Within LAK with a full core hole on r2SCAN geometries, an O atom (neighbours Ga at 1.89 Å (which has 4 O), Ga at 1.92 Å (4 O), In at 2.25 Å (5 O), In at 2.53 Å (5 O); 2.51 Å from the defect) at an O vacancy (charge +2; the missing O was bonded to 1 In and 3 Ga; nearest metals In at 2.0 Å, Ga at 2.2 Å, Ga at 2.4 Å, Ga at 2.8 Å and Ga at 3.3 Å) in a-In-Ga-O (cation ratio In:Ga = 1:5) (remark: such values missed their lab check; a learned potential made the glass; includes a lasting rearrangement of the glass) is found to have an E_onset(with defect) − E_onset(without defect) for the same atom's O K-edge absorption of 0.14 eV and an O K-edge NEXAFS centroid shift referenced to the same atom without the defect of -0.30 eV.

An O atom (of a hydroxyl; neighbours Zn at 1.99 Å (which has 4 O), Zn at 2.00 Å (4 O), Zn at 2.08 Å (4 O); H at 0.977 Å; 0.98 Å from the defect) at interstitial H (charge +1; as a hydroxyl; nearest metals Zn at 2.5 Å, Zn at 2.5 Å, Zn at 2.5 Å, Zn at 2.6 Å and Zn at 2.7 Å) in amorphous In-Zn oxide (In:Zn = 1:5) was studied in r2SCAN with half a core hole (remark: such values missed their lab check; a learned potential made the glass), where its E_onset(with defect) − E_onset(without defect) for the same atom's O K-edge absorption equals 2.60 eV and its O K-edge NEXAFS centroid shift referenced to the same atom without the defect equals 1.58 eV.

An O atom (neighbours In at 2.07 Å (which has 5 O), In at 2.13 Å (5 O), In at 2.17 Å (5 O), In at 2.42 Å (6 O); 3.99 Å from the defect) at an O vacancy (charge +2; the missing O was bonded to 2 In and 1 Zn; nearest metals Zn at 1.5 Å, In at 2.1 Å, Zn at 2.7 Å, In at 2.9 Å and Zn at 3.1 Å) in a-In-Zn-O (cation ratio In:Zn = 2:1) was studied in LAK with a full core hole on r2SCAN geometries (remark: such values missed their lab check; a learned potential made the glass), where its E_onset(with defect) − E_onset(without defect) for the same atom's O K-edge absorption equals -0.47 eV and its O K-edge NEXAFS centroid shift referenced to the same atom without the defect equals -0.24 eV.

Within r2SCAN with a full core hole, an O atom (of a hydroxyl; neighbours Ga at 1.93 Å (which has 4 O), In at 2.36 Å (6 O), Zn at 2.44 Å (5 O); H at 0.967 Å; 0.97 Å from the defect) at interstitial H (charge +1; as a hydroxyl; nearest metals Ga at 2.5 Å, Zn at 2.7 Å, In at 2.9 Å, Ga at 3.0 Å and In at 3.0 Å) in amorphous InGaZnO4 of low density (5.24 g/cm³) (remark: such values missed their lab check; a learned potential made the glass) is found to have an E_onset(with defect) − E_onset(without defect) for the same atom's O K-edge absorption of 1.80 eV and an O K-edge NEXAFS centroid shift referenced to the same atom without the defect of 0.77 eV.